Simulation summary

formula, symmetry, case, theory, remark, E_surf [J/m2]
C54 TiGe2, Fddd, "(001) surface, 6.5 Å film", LDA, doubtful: it includes the strain energy of another functional's geometry, 1.9
Al2Co3Mo, P4/mmm, "(101) surface plane, 5.2 Å film", LDA, doubtful: it includes the strain energy of another functional's geometry, 3.1
La5IrGa2, Pbam, "(100) surface, 15.8 Å film", HSE06, doubtful: it includes the strain energy of another functional's geometry, 0.7
Au2Pt, P-3m1, "(10-11) surface plane, 11.6 Å film", EAM (force field), -, 0.9
GaIn4P5, I-4m2, "(100) surface plane, 8.2 Å film", SevenNet-0 (machine-learned potential), -, 0.5
In2Mg, P-62m, "(10-10) surface plane, 19.4 Å film", PET-OMAD-S (machine-learned potential), -, 0.5
MgSO4, I-4, "(100) surface, 13.1 Å film", r2SCAN, -, 0.5
MnO6SrTe, P312, "(11-20) surface plane, 10.2 Å film", BEEF-vdW, doubtful: it includes the strain energy of another functional's geometry, 1.1
Ga5Ge, Cmmm, "(010) surface, 11.9 Å film", LDA, -, 0.7
BaBi2In3, C2/m, "(001) surface plane, 7.9 Å film", r²SCAN+SOC, -, 0.3
B2 IrSc, -, "(110) surface plane, 13.5 Å film", PET-OMAD-S (machine-learned potential), -, 2.0
CuGaZr, P-6m2, "(11-20) surface plane, 6.2 Å film", r2SCAN, -, 2.0
Y2ScAlO6, R-3, "(11-20) surface, 5.5 Å film", r2SCAN, -, 1.2
Ag2IrZn8, Immm, "(001) surface plane, 11.3 Å film", PBEsol, -, 1.1
Ag2Au5, C2/c, "(001) surface plane, 7.5 Å film", HSE06, doubtful: it includes the strain energy of another functional's geometry, 1.0
Cl6CsSnY, P312, "(11-20) surface plane, 7.2 Å film", SevenNet-0 (machine-learned potential), -, 0.1